DFT results

Compound	System	Functional	Remark	Energy cost of removal at the easiest site found, with any ligands abstracted from the surface [eV]
I/Cu(110) with 11.2 I atoms nm⁻² adsorbed on the originally clean surface	removal of one surface atom as CuI2(g), periodic surface cell, 0.72 nm² in area	r²SCAN+rVV10	not checked against measurements; a rebuilt layer, which a real surface needn't reach; an upper bound	2.07
Cl/Al(100) with 12.6 Cl atoms nm⁻² adsorbed on the originally clean surface	removal of one surface atom as AlCl(g), periodic surface cell, 1.27 nm² in area	r²SCAN+rVV10	not checked against measurements; a rebuilt layer, which a real surface needn't reach; an upper bound	2.17
initially clean Si(100)-p(2×2) with buckled dimers after adsorption of 8.5 F atoms per nm²	removal of one surface atom as SiF4(g), periodic surface cell, 1.18 nm² in area	r²SCAN+rVV10	not checked against measurements; a rebuilt layer, which a real surface needn't reach; an upper bound	3.40
Si0.5Ge0.5(100), with OH on each dimer's Si and H on its Ge, on alternate sides of the row, after replacing 1.6 OH per nm² by F	removal of one surface atom as SiF(g), periodic surface cell, 1.23 nm² in area	r²SCAN+rVV10	not checked against measurements; an upper bound; one random arrangement of the alloy	5.73
initially bare amorphous HfO2, after replacing 5.0 O per nm² by 2 F each	removal of one surface atom as HfF4(g), 1.20 nm² cell	r²SCAN+rVV10	not checked against measurements; a rebuilt layer, which a real surface needn't reach; an upper bound; one patch of a glass that a learned potential made	3.65
initially bare Ru(0001), after adsorbing 4.0 S per nm²	removal of one surface atom as Ru(g), 0.76 nm² cell	RPBE//r²SCAN+rVV10	not checked against measurements; an upper bound	7.81